Calculated properties

According to PET-OMat-S (machine-learned potential), barium calcium rhenium hydride (BaCaRe2H18) (space group #164) (ε_[0001] = +3.6%, uniaxial) has an energy relative to the unstrained structure of 2.355 meV per atom and an applied uniaxial stress (σ > 0 for tension) of 2.313 GPa.
At the EAM (force field) level, intermetallic Co2PtNi2 (space group #166) (biaxially strained by +1.6% in the (0001) plane) shows an energy relative to the unstrained structure of 5.726 meV per atom and a mean biaxial stress (tension positive) of 4.629 GPa.
At the MACE-MPA-0+D3(BJ) (machine-learned potential) level, tellurium-I (ε_[1-100] = -1.2%, uniaxial) (remark: doubtful: it relaxed to a cell whose proportions differ from the given one's by over 8%) shows an energy relative to the unstrained structure of 0.260 meV per atom and an applied uniaxial stress (σ > 0 for tension) of -0.217 GPa.
At the CHGNet 0.3.0 (machine-learned potential) level, TiNb3O8 (space group Immm) (-2% biaxial strain in the (001) plane) shows an energy relative to the unstrained structure of 10.80 meV per atom and a mean biaxial stress (tension positive) of -8.424 GPa.